{"formula": "BaScPd2Sb2", "sg": "P-3m1", "xc": "MS-PBEl", "D(E) averaged from about 0.2 eV below to about 0.2 eV above E_F [states/eV per atom]": 0.376}
{"formula": "CeNiSi", "sg": "I41md", "xc": "r2SCAN", "D(E) averaged from about 0.2 eV below to about 0.2 eV above E_F [states/eV per atom]": 1.350, "arithmetic mean of the Voigt and Reuss shear moduli [GPa]": 30.64, "isotropic Young's modulus in the Voigt–Reuss–Hill (VRH) scheme [GPa]": 84.22, "elastic stiffness constant C11 [GPa]": 143.8, "elastic stiffness constant C12 [GPa]": 87.97, "elastic stiffness constant C13 [GPa]": 94.33}
{"formula": "Cr2NbWN4", "sg": "P3m1", "case": "biaxial ε_∥ = +0.8%, (0001) plane", "xc": "AM05", "D(E) averaged from about 0.2 eV below to about 0.2 eV above E_F [states/eV per atom]": 0.416}
{"formula": "Hf3IrAu2Al3", "sg": "P-62m", "case": "at 8 GPa", "xc": "MS0", "D(E) averaged from about 0.2 eV below to about 0.2 eV above E_F [states/eV per atom]": 0.431}
{"formula": "Y2PN2", "sg": "I4/mmm", "case": "lattice parameters set to U2PN2 values", "xc": "LDA", "D(E) averaged from about 0.2 eV below to about 0.2 eV above E_F [states/eV per atom]": 0.908}
{"formula": "Ti2Se3", "sg": "R-3m", "case": "uniaxial strain ε = -1% along [11-20]", "xc": "HSE06", "D(E) averaged from about 0.2 eV below to about 0.2 eV above E_F [states/eV per atom]": 0.482}
{"formula": "Pt2Se3", "sg": "R-3m", "xc": "vdW-DF-cx", "D(E) averaged from about 0.2 eV below to about 0.2 eV above E_F [states/eV per atom]": 0.534}
{"formula": "infinite-layer SrCuO2", "sg": "P4/mmm", "case": "uniaxial strain ε = +0.75% along [001]", "xc": "PBEsol+SOC", "D(E) averaged from about 0.2 eV below to about 0.2 eV above E_F [states/eV per atom]": 0.181, "Fermi-surface average of v_F [10⁵ m/s]": 6.676}
{"formula": "PtNO2F6", "sg": "Cmmm", "xc": "r²SCAN-L", "D(E) averaged from about 0.2 eV below to about 0.2 eV above E_F [states/eV per atom]": 0.627, "spin polarization near the Fermi level [%]": -85.02, "max. atomic spin moment m_s [Bohr magnetons]": 0.410}
{"formula": "BaSmPt4", "sg": "F-43m", "xc": "r2SCAN", "D(E) averaged from about 0.2 eV below to about 0.2 eV above E_F [states/eV per atom]": 1.912, "spin polarization near the Fermi level [%]": 69.26, "max. atomic spin moment m_s [Bohr magnetons]": 5.375}
{"formula": "SrMnAs", "sg": "P4/nmm", "case": "at 4.5 GPa", "xc": "HSEsol", "remark": "doubtful: it relaxed to a cell whose proportions differ from the given one's by over 8%", "D(E) averaged from about 0.2 eV below to about 0.2 eV above E_F [states/eV per atom]": 0.254, "spin polarization near the Fermi level [%]": -94.21, "arithmetic mean of the Voigt and Reuss shear moduli [GPa]": 42.98, "isotropic Young's modulus in the Voigt–Reuss–Hill (VRH) scheme [GPa]": 105.6, "elastic stiffness constant C11 [GPa]": 133.3, "elastic stiffness constant C12 [GPa]": 44.12}
{"formula": "CsLaTa2O6", "sg": "Fm-3m", "xc": "r2SCAN", "D(E) averaged from about 0.2 eV below to about 0.2 eV above E_F [states/eV per atom]": 0.299}